Calculated properties

ZrO₂:Ca (Pca2₁, 6.25% cation-site substitution, 3.12% of O sites vacant for charge balance) ((001) film with ε_xx = ε_yy = +2% in the film plane, one quasirandom Zr₃₀Ca₂O₆₂ supercell, monodomain, index 1 for the long axis, index 3 for the polarization direction relative to fluorite) was studied in r2SCAN (remark: not checked against measurements; the polar phase is strongly distorted), where its piezoelectric constant e31 equals -1.08 C/m², its piezoelectric constant e32 equals -5.93 C/m², its piezoelectric constant e15 equals -0.16 C/m² and its piezoelectric constant e24 equals 1.38 C/m². Within r2SCAN, HfO₂:Eu (Pca2₁, 18.8% cation-site substitution, 4.69% of O sites vacant for charge balance) (σ = 0, Hf₂₆Eu₆O₆₁ SQS (one configuration), monodomain, direction 1 = longest axis, direction 3 = +P defined from the fluorite structure) (remark: not checked against measurements; the polar phase is strongly distorted; a more distorted form of the stress-free polar phase is lower) is found to have a piezoelectric constant e31 of 1.90 C/m², a piezoelectric constant e32 of 0.39 C/m², a piezoelectric constant e15 of 0.56 C/m² and a piezoelectric constant e24 of 1.12 C/m².